First-principles data

According to r2SCAN+rVV10 with HSE06 band edges, a N dopant on a Se site (N_Se) in Sc3In3ZrSe8 (space group No. 166) (Wyck. 18h, x/a = 0.17, y/b = 0.83, z/c = 0.57) has an acceptor level (0/-) above Ev of 0.00 eV and an acceptor level (0/-) below Ec of 0.29 eV. At the r2SCAN with HSE06 band edges level, Ba on Rb's site in RbAg3S2 (space group C2/m) shows a donor level (+/0) above Ev of 1.12 eV and a donor level (+/0) below Ec of 0.02 eV. According to PBE0, the complex formed by a Cl dopant on an O site and a F dopant on an O site (Cl_O–F_O) in beta-Ga2O3 (space group No. 12) (remark: the host may rearrange around Cl_O–F_O(0); at or just beyond a band edge in HSE06) has a transition level (2+/0) above Ev of 4.70 eV and a transition level (2+/0) below Ec of 0.21 eV. According to r2SCAN with HSE06 band edges, a H interstitial defect (H_i) in Zr2Pt2GaSb (space group No. 122) has a transition level (+/-) above Ev of 0.99 eV and a transition level (+/-) below Ec of 0.41 eV. According to r²SCAN, Ta on W's site next to a vacancy of W in 2H-WSe2 (space group P63/mmc) has an acceptor level (0/-) above Ev of 0.19 eV and a double acceptor level (-/2-) above Ev of 0.68 eV. According to r2SCAN with HSE06 band edges, a Ho dopant on an Al site (Ho_Al) in Al2GeSe (space group No. 122) (remark: 4f levels left out) has a double donor level (2+/+) above Ev of 0.36 eV, a double donor level (2+/+) below Ec of 1.45 eV, a donor level (+/0) above Ev of 0.37 eV and a donor level (+/0) below Ec of 1.44 eV. At the r2SCAN with HSE06 band edges level, F on O's site in PdSeO4 (space group C2/c) (site 8f at 0.18 0.08 0.78) (remark: further charges may be stable) shows an acceptor level (0/-) above Ev of 1.53 eV and an acceptor level (0/-) below Ec of 1.78 eV. At the HSE level, a Li dopant on a Mg site (Li_Mg) in MgGa2SiN4 (space group No. 121) (remark: further charges may be stable) shows an acceptor level (0/-) above Ev of 0.82 eV and an acceptor level (0/-) below Ec of 3.37 eV. According to r2SCAN with HSE06 band edges, an O vacancy defect (Vac_O) in Ra2B5O9I (space group No. 34) (direct coordinates 0.23 0.3 0.05, Wyckoff symbol 4c) (remark: further charges may be stable) has a transition level (2+/0) above Ev of 3.13 eV and a transition level (2+/0) below Ec of 2.21 eV. According to HSE, S on Cd's site in zinc-blende CdS (space group F-43m) (remark: further charges may be stable) has a double donor level (2+/+) above Ev of 0.22 eV, a double donor level (2+/+) below Ec of 1.89 eV, a donor level (+/0) above Ev of 0.91 eV and a donor level (+/0) below Ec of 1.19 eV. According to r2SCAN with HSE06 band edges, a Cl dopant on a S site (Cl_S) in YPS4 (space group No. 142) (32g (0.09, 0.11, 0.0)) (remark: further charges may be stable) has a transition level (+/-) above Ev of 1.84 eV and a transition level (+/-) below Ec of 1.37 eV. According to HSE, Mn on Sc's site in Sr3ScP3 (space group P21/c) has a double donor level (2+/+) above Ev of 0.06 eV, a double donor level (2+/+) below Ec of 2.29 eV, a donor level (+/0) above Ev of 0.34 eV, a donor level (+/0) below Ec of 2.01 eV, an acceptor level (0/-) above Ev of 0.84 eV and an acceptor level (0/-) below Ec of 1.51 eV.